Simulation summary

r²SCAN+rVV10 run on bare (110)-oriented Mo, band of the antisymmetric C-H stretch of CH3 bonded to C (the 3rd highest in wavenumber of 3 such; one mode per cell) at the reacting site after the step ZnEt2 → ZnEt* + Et*, cell area 1.1 nm² (remark: such values missed their lab check in r2SCAN+rVV10; the product may have lower forms) finished: band position (harmonic approximation) = 3016 cm⁻¹, Morse-estimated fundamental ν01 = 2884 cm⁻¹, ν̃_harm with H replaced by ²H = 2231 cm⁻¹
r²SCAN-D4//ωB97X-D3(BJ) run on product complex of the gas-phase ligand exchange Ir(acac)(cod) + AlI3 → Ir(cod)I + Al(acac)I2, singlet; acac: acetylacetonate, cod: 1,5-cyclooctadiene (remark: not checked against measurements) finished: relative enthalpy at 298 K (vs. separated reactants) = -230.4 kJ mol⁻¹
hybrid DFT (HSE06) run on c-boron nitride, H-C pair (H_i–C_N), charge -1, spin 1/2, about Cs symmetry, nucleus: N with 4 B at 1.54 to 1.58 Å, 3.65 Å from the atom with the most spin (remark: this charge is never the stable one) finished: principal component of A(¹⁴N) with the smallest absolute value = 17.5 MHz, ¹⁴N HFC principal value Aii (second largest in magnitude) = 17.5 MHz, A(¹⁴N) principal value (largest in magnitude) = 19.4 MHz, core contribution to A_iso(¹⁴N) = -0.22 MHz
DFT (r2SCAN) run on molybdenum monocarbide (MoC) in P-6m2, (11-20) facet, WC-type structure, relaxed 1×1 slab of 16.0 Å, cut between atomic planes spaced 1.46 Å, each face terminated by both Mo and C finished: work function = 4.2 eV [experiment: MoC (phase not stated): work function = 3.8 eV]